DFT results

[transition-state theory on rev-vdW-DF2//r2SCAN+rVV10 (no better than guessing on published processes)] bare TiN(100) versus amorphous HfO2 with 6.7 OH per nm², initial uptake of tetrakis(tert-butoxo)hafnium with no inhibitor, at 10 Pa precursor (remark: this method missed its lab check on sticking probabilities; first steps on ideal surfaces, not a film's selectivity; one patch of a glass that a learned potential made; this approach missed its lab check on selectivity; uptake on TiN(100) may be too high): log10 of the uptake rate on TiN(100) over that on HfO2 (150 °C) = 0.0, log10 of the uptake rate on TiN(100) over that on HfO2 (250 °C) = 0.0